## OsCs₂P₂ in Ibam
r2SCAN+rVV10 results
mean Bader basin volume (Cs): 38.4 Å³
mean Bader basin volume (Os): 21.1 Å³
mean Bader basin volume (P): 30.9 Å³

## Y₆P₂Te₃Se in C2/m
r2SCAN+rVV10 results
absorption of a small sphere in water (400 to 700 nm): 15 μm²/μm³
absorption of a small sphere in water (700 to 1350 nm): 16 μm²/μm³

## Sn₄Rh₂La₃ in C2/m
r²SCAN results
resistivity times mean free path along worst axis: 52.2 ×10⁻¹⁶ Ω m²

## Ga₃NiBa in I4mm
r²SCAN results
colour CIELAB (L*): 78
colour CIELAB (a*): 3
colour CIELAB (b*): 4
colour CIELAB (C*): 5

## In₃K₂ in I4/mmm
r2SCAN shifted to the HSE06 gap results
theoretical onset above band gap: 0.33 eV
onset of direct absorption at 10 per μm: 1.05 eV
direct absorption at 589 nm: 83 per μm
efficiency of an ideal solar cell 0.5 μm thick by direct absorption: 10.9 %

## La₄CmN₅ in I4
r2SCAN shifted to the HSE06 gap results
theoretical onset above band gap: 0.00 eV
onset of direct absorption at 10 per μm: 2.13 eV
direct absorption at 589 nm: 8.3 per μm
efficiency of an ideal solar cell 0.5 μm thick by direct absorption: 26.8 %

## AcSr₂NaS₄ in P2/m
r2SCAN+rVV10 results
energy above hull: 21 meV/atom
cohesive energy: 4.92 eV/atom
density: 4.24 g/cm³
formation energy with spin-orbit coupling: -2.278 eV/atom

## IrNi₂Si in P4/mmm
r²SCAN results
reflectance (450 nm): 60 %
reflectance (550 nm): 64 %
reflectance (633 nm): 63 %
reflectance (650 nm): 63 %

## ZnPd₄Sc₂La in R3̄m
r²SCAN results
width of hyperbolic range: 0.00 eV
mean interband ε2 from 800 to 2500 nm: 50

## BiMn₂O₆As in Pnma
r2SCAN+U results
bulk modulus: 90 GPa

## MgEuNa₂Sb₂ in Pmc2₁
r2SCAN+rVV10 results
magnetisation: 0.48 T

## Ir₅RhMg₂B₂ in P4/mbm, Mössbauer hyperfine parameters of 193Ir
r²SCAN results
mean isomer shift against Ir metal: -0.14 mm/s